First-principles data

r2SCAN+U run on CaMn4O8 (space group Pmmn) finished: magnetization M = 0.00 Bohr magnetons per atom